Simulation summary

When Pb$_{7}$SnTe$_{8}$ in P4/mmm is calculated with PET-OMat-S (machine-learned potential), the min. optical phonon freq. at Γ (imag. as negative) is -47.30 cm^-1.
We ran rVV10 on rock-salt PbSe in Fm-3m (+0.5% biaxial strain in the (110) plane) and found that its min. optical phonon freq. at Γ (imag. as negative) is 33.02 cm^-1.
We ran DFT-PBEsol on InB$_{3}$As$_{4}$ in R3m (under an applied pressure of 10 GPa) and found that its min. optical phonon freq. at Γ (imag. as negative) is 28.67 cm^-1.
When Ti2Ag in I4/mmm (+2% uniaxial strain along [100], other dimensions held) is calculated with DFT (LDA), the min. optical phonon freq. at Γ (imag. as negative) is 128.2 cm^-1.
We ran DFT-HSE06 on BaBi$_{2}$Al$_{2}$O$_{7}$ in R32 ((0001)-plane biaxial strain: -1.5%) and found that its min. optical phonon freq. at Γ (imag. as negative) is 37.31 cm^-1.
When CaZn$_{2}$SnSi in I$\bar{4}$m2 is calculated with SevenNet-0 (machine-learned potential), the min. optical phonon freq. at Γ (imag. as negative) is 48.93 cm^-1.
When Cd$_{3}$ZnSe$_{2}$Te$_{2}$ in R3m is calculated with DFT-r2SCAN, the min. optical phonon freq. at Γ (imag. as negative) is 26.99 cm^-1.
When YSi2 in P6/mmm is calculated with DFT-HSE06, the min. optical phonon freq. at Γ (imag. as negative) is 119.7 cm^-1.
We ran DFT-HSE06 on MoCo3Si4 in R3 and found that its min. optical phonon freq. at Γ (imag. as negative) is 173.0 cm^-1.
When PtSn2Se6 in R-3 is calculated with HSE06+D3(BJ), the min. optical phonon freq. at Γ (imag. as negative) is 62.01 cm^-1.
When Ba2AlBiO6 in Fm-3m is calculated with DFT-r2SCAN (remark: doubtful: two programs disagree under PBEsol), the min. optical phonon freq. at Γ (imag. as negative) is 94.28 cm^-1.
We ran DFT-PBEsol on SbAlNP in P2221 and found that its min. optical phonon freq. at Γ (imag. as negative) is -159.4 cm^-1.
When CaYSeS in R3m is calculated with MACE-MPA-0 (machine-learned potential), the min. optical phonon freq. at Γ (imag. as negative) is 130.4 cm^-1.
When monoclinic Cd4Mg2TeSSe4 in C2/m, no. 12 (under biaxial strain of -2.25% in the (001) plane, other dimensions fixed) is calculated with DFT-PBEsol, the min. optical phonon freq. at Γ (imag. as negative) is 22.06 cm^-1.
We ran Stillinger-Weber (force field) on Zn7Se2Te5 in R3m and found that its min. optical phonon freq. at Γ (imag. as negative) is 27.96 cm^-1.
We ran PET-MAD-S 1.6 (machine-learned potential) on CaLa$_{2}$SbN in P4/mmm and found that its min. optical phonon freq. at Γ (imag. as negative) is 83.53 cm^-1.